DFT results

pyrochlore Pb2Sb2O7 was studied in DFT (r2SCAN), where its lightness (L*) equals 47, its a* (CIELAB colour) equals -2, its yellowness (b*) equals 1 and its chroma C* equals 2. Ca2NiRhN2 (space group Pmmm) was studied in DFT (r2SCAN), where its lightness (L*) equals 71, its a* (CIELAB colour) equals 5, its yellowness (b*) equals 5 and its chroma C* equals 7. Within DFT (r2SCAN), cubic ZnF3 (space group No. 221) is found to have a lightness (L*) of 92, an a* (CIELAB colour) of -9, a yellowness (b*) of 0.00 and a chroma C* of 9. Within DFT (r2SCAN), orthorhombic ZnAg2Y (space group No. 63) is found to have a lightness (L*) of 86, an a* (CIELAB colour) of -3, a yellowness (b*) of 12 and a chroma C* of 13.